DFT results

[strained cells' levels (r2SCAN, without spin-orbit coupling)] In₄Ba₅Te₄S₇ [No. 44]: deformation potential E_def of the valence band = 1.9 eV
[strained cells' levels (r2SCAN, without spin-orbit coupling)] InZn₂AgS₄ [No. 82], temperature: 900, bands: hse06, carriers: holes, doping: 19: deformation potential E_def of the valence band = 2.0 eV
[strained cells' levels (r2SCAN, without spin-orbit coupling)] chalcopyrite AlCuSe₂, temperature: 600, bands: hse06, carriers: holes, doping: 19: deformation potential E_def of the valence band = 0.7 eV
[strained cells' levels (r2SCAN, without spin-orbit coupling)] ottemannite Sn₂S₃: deformation potential E_def of the valence band = 3.6 eV